Simulation summary

According to rev-vdW-DF2, the band of the rock of CH3 bonded to O (mixed with the bend of OH bonded to Si; 7 modes per cell) at the reacting site before the step O-H* + O-Hf(OMe)3* → (O)2Hf(OMe)2* + MeOH (earlier: Hf(OMe)4 monomer binds at O-H and loses OMe as MeOH) on amorphous SiO₂ with 4.1 OH/nm² (supercell cross-section 1.5 nm²) (remark: not checked against measurements; one small patch, and a learned potential made the glass) has an infrared intensity (per cell, field normal to the surface) of 180 km/mol.
According to DFT-PBEsol, the band of the bend of SiH bonded to three Si (the lower in wavenumber of 2 such; one mode per cell) at the reacting site after the step Si2H6(g) → SiH3* + SiH3* (at two bonded surface atoms (bare Si and bare Ge)) on otherwise H-saturated Si(110) surface (supercell cross-section 1.3 nm²) (remark: not checked against measurements; the product may have lower forms; rough, from few k-points) has an infrared intensity (per cell, summed over both in-plane directions) of 230 km/mol.
At the rev-vdW-DF2 level, the band of the rock of NH2 bonded to Si (the higher in wavenumber of 2 such; 3 modes per cell) at the reacting site after the step N-H* + HfI4 → N-HfI3* + HI on β-Si3N4(0001) with 6.0 NH2 and 6.0 NH per nm² (1.5 nm² cell) (remark: not checked against measurements; the product may have lower forms) shows an infrared intensity (per cell, field normal to the surface) of 4.9 km/mol.
According to r2SCAN+rVV10, the band of the twist of NH2 bonded to two Hf (mixed with the wag of NH2 bonded to two Hf; 3 modes per cell) at the reacting site before the step N-H* + HfCl4 → N-HfCl3* + HCl on aminated monoclinic-phase HfO₂(001) surface with 3.8 nm⁻² bridging NH₂ plus 3.8 nm⁻² bridging OH (supercell cross-section 1.1 nm²) (remark: not checked against measurements) has an infrared intensity (per cell, field normal to the surface) of 5.5 km/mol.